RPBE ΔSCF on r2SCAN+rVV10 geometries predicts that a surface Ru atom (bonded to 6 Al and 4 Ru, and to Cl of the adsorbate; 0.1 Å above the adsorbate-free surface's top heavy atom; one of 4 alike) beside intact adsorbed Si2Cl6 on clean RuAl(110) surface (adsorbed at a surface density of 1.00 × 10¹⁴ per cm²) (remark: its lab check passed, but had no case like this; its calibration, in a metal, may not carry over; at best metastable, as a reacted form is lower) has a Ru 3d5/2 core-electron binding energy (CEBE) from EF on a scale anchored to one measured line of 278.72 eV.